DFT results

According to DFT (r2SCAN), recoil-free γ-ray resonance absorption by iridium-193 in Ca3Mn2Ir2O12 in P1, #1 has a mean isomer shift against Ir metal of 0.03 mm/s.